Computed values

wurtzite gallium(III) nitride [P63mc], N_i, net magnetization 1 μB (q = 0), 0 μB (q = -1)
functional: DD-r2SCAN
remark: such values missed their lab check
Franck–Condon relaxation energy in charge state 0 after a vertical transition from charge state -1: 0.75 eV
Huang–Rhys factor in charge state 0, starting from the geometry of charge state -1: 14
effective phonon frequency ħΩ for charge state 0 in the 0/-1 configuration coordinate diagram: 48 meV
Franck–Condon relaxation energy in charge state -1 after a vertical transition from charge state 0: 0.74 eV
Huang–Rhys factor in charge state -1, starting from the geometry of charge state 0: 14
effective phonon frequency ħΩ for charge state -1 in the 0/-1 configuration coordinate diagram: 47 meV

alpha-quartz silicon dioxide [P3221], Sb_Si, spin-polarized, total moment 1 μB at charge state 0 and 0 μB at charge state -1, not the lowest-energy structure but a metastable one at charge state 0
functional: HISS
remark: such values missed their lab check
Franck–Condon relaxation energy in charge state 0 after a vertical transition from charge state -1: 1.49 eV
Huang–Rhys factor in charge state 0, starting from the geometry of charge state -1: 54
effective phonon frequency ħΩ for charge state 0 in the 0/-1 configuration coordinate diagram: 22 meV
Franck–Condon relaxation energy in charge state -1 after a vertical transition from charge state 0: 1.70 eV
Huang–Rhys factor in charge state -1, starting from the geometry of charge state 0: 51
effective phonon frequency ħΩ for charge state -1 in the 0/-1 configuration coordinate diagram: 28 meV